DFT results

Crystal, System, Theory, Remark, O 1s BE shift (initial state only) vs. mean O BE of the defect-free film [eV], Initial-state O 1s core-level binding energy shift relative to the same atom in the defect-free structure [eV]
a-InGaZnO₄ at a low density of 5.24 g/cm³, "O atom (bonded to 2 Ga and 1 Zn; 3.88 Å from the defect) at an O vacancy holding one H (charge +1; as H on metal; the missing O was bonded to 2 Ga and 1 Zn; nearest metals Ga at 1.7 Å, Ga at 1.8 Å, Zn at 3.4 Å, Ga at 3.9 Å and In at 3.9 Å)", r²SCAN, "not checked against measurements; a learned potential made the glass; without the cell's charged background, about 0.2 eV higher per unit of positive charge; with the core hole its sign may differ", 0.12, -0.04